Simulation summary

rhombohedral Al2InScN4 (R-3m) by PBEsol => one-third of the trace of the high-frequency dielectric tensor 7.717, long-wavelength index of refraction (isotropic average) 2.778
Co3PdNi3 (R3), Zn substituting for Pd, 1 in 4 by BEEF-vdW => density of states within about 0.4 eV of the Fermi energy 1.125 states/eV per atom, spin polarization ratio near the Fermi energy -68.27 %, total spin magnetic moment of the cell 27.86 μB, largest local spin magnetic moment μ_spin 1.750 μB
tetragonal Al3TiN4 (I4/mmm) by HSE06 => density of states within about 0.4 eV of the Fermi energy 0.221 states/eV per atom
monoclinic MoTl2O4 (C2), substitutional vanadium impurity at the molybdenum site, 1 out of 4 by SCAN+rVV10 => total spin magnetic moment of the cell 0.998 μB, largest local spin magnetic moment μ_spin 0.350 μB
orthorhombic TaRb3S2Se2 (Fmm2) by r²SCAN+rVV10 => computed largest gap near EF 2.720 eV, computed energy gap between occupied and unoccupied states 2.720 eV
6R-TaSe2, substitutional manganese impurity at the tantalum site (Mn_Ta) (site 2 of 2), 1 out of 8 by HSE12 => total spin magnetic moment of the cell 5.286 μB, largest local spin magnetic moment μ_spin 4.191 μB
orthorhombic Ni5Pt6Co (Cmmm) by r2SCAN => magnetic moment per atom 0.76 μ_B/atom
Hf6NiSe2 (P31m), neutral Hf vacancy (11-fold site), 27-atom cell, from the pure elements by r2SCAN => ΔEf 1.49 eV
Fe2BiSb3F16 (Cm) by HSE06 => D_calc 4.860 g/cc, mean nearest-neighbour distance 2.044 angstrom, lattice parameter a 11.59 angstrom, lattice parameter b 7.151 angstrom, cell parameter along the c axis 9.746 angstrom, conventional unit cell angle β 123.1 deg
triclinic Ga4Au7Y3 (P-1), neutral missing yttrium atom (V_Y) (site 2 of 2), 28-atom cell, chemical potentials of the pure elements by r2SCAN => ΔEf 3.47 eV
La3NPBi (P21/m), (010) surface, 8.6 Å film by r2SCAN => ionization energy 3.04 eV
orthorhombic ReWMoTaSe8 (Pmm2) by MS-B86bl => density of states within about 0.4 eV of the Fermi energy 0.406 states/eV per atom
hexagonal Mg3Ni2Sr (P6/mmm) by PBEsol => cell volume per atom 20.1 Å^3/atom
AsSeCl, sheet by HSE06 => computed largest gap near EF 1.945 eV, computed energy gap between occupied and unoccupied states 1.945 eV
orthorhombic Mo3TiS6Se2 (Pmm2), neutral missing sulfur atom (V_S) (next to 2 Mo and 1 Ti), 24-atom cell, chemical potentials of the pure elements by HSE06+D3(BJ) (remark: doubtful: it includes the strain energy of another functional's geometry) => ΔEf 2.86 eV
rhombohedral PdSrF6 (R-3m), (11-20) facet, 10.9 Å thick film by HISS => computed lowest direct bandgap 5.178 eV
Au2AgSn4 (R-3m), (10-11) surface, 11.6 Å film by r²SCAN-L => density of states within about 0.2 eV of the Fermi energy 0.435 states/eV per atom
Ru2Co3 (Immm), (001) surface, 12.6 Å film by r2SCAN => computed band-gap energy 0.00 eV
monoclinic VZrO4F (C2/m), neutral missing fluorine atom (Va_F), 28-atom cell, chemical potentials of the pure elements by LDA (remark: doubtful: it includes the strain energy of another functional's geometry) => ΔEf 4.16 eV
tetragonal CuPd2Fe (I4/mmm) by HSE06 => computed band-gap energy 0.00 eV
tetragonal InIrY2 (P4/mmm), neutral missing indium atom (V_In), 32-atom simulation cell by HSE06 => density of states within about 0.4 eV of the Fermi energy 0.440 states/eV per atom
stannite Cu2ZnGeSe4 (I-42m), Sn substituting for Zn, 1 in 4 by r²SCAN+rVV10 => substitutional energy 2.00 eV
orthorhombic MgSrGe3 (Cmcm), (110) facet, 8.5 Å thick film by PBEsol => electron work function 3.13 eV
trigonal RhRb2F6 (P-3m1), (11-20) facet, 8.8 Å thick film by HSE06 => computed band-gap energy 0.97 eV
BiSbSe3, sheet by PBEsol => electron effective mass 0.11 m_0
orthorhombic W13NbTa2 (Amm2) by MACE-MPA-0 (machine-learned potential) => transverse wave speed cT in a polycrystalline solid 2.751 km/s, Debye temperature ΘD from the average sound velocity 361.3 K
YNi3AlB (P6/mmm), neutral Ni-on-B antisite, 36-atom cell, from the pure elements by SevenNet-l3i5 (machine-learned potential) => ΔEf 1.53 eV
ZrRhAs (P-62m), (10-10) surface, 5.7 Å film by r2SCAN (remark: doubtful: the cells may differ in a second way, such as a distortion that only some of them made, so their differences needn't come from the stated change) => surface energy 1.97 J/m^2
orthorhombic ZrP2O7 (Pnnm), (001) facet, 10.9 Å thick film by HSE06 => computed band-gap energy 4.46 eV
orthorhombic Sc2Se3 (Fddd), (001) facet, 11.4 Å thick film by N12 => electron affinity (EA) 3.95 eV
PbCd2Te3 (Pmn21), neutral Te vacancy (next to 3 Cd and 1 Pb), 24-atom cell, from the pure elements by HSE06 (remark: doubtful: it includes the strain energy of another functional's geometry) => ΔEf 2.50 eV
tetragonal PbSr3Te4 (P4/mmm) by PBEsol => harmonic mean of the directional hole effective masses 0.207 m_0, G_VRH 21.73 GPa, E_Hill 54.67 GPa, elastic tensor component C11 66.84 GPa, elastic tensor component C12 37.14 GPa